Calculated properties

1. Ge7S5SeTe [R3m, rhombohedral]: MACE-MPA-0 (machine-learned potential) modulus of rigidity (Hill average) 15.79 GPa, isotropic Young's modulus in the Voigt–Reuss–Hill (VRH) scheme 41.30 GPa, elastic modulus C11 80.40 GPa, elastic modulus C12 29.06 GPa, elastic modulus C13 29.22 GPa, elastic modulus C33 30.89 GPa